DFT results

| formula | case | functional | ionization potential [eV] |
|---|---|---|---|
| lead sulfide | (001)-oriented film, slab thickness of about 15 Å | PBEsol+U | 4.18 |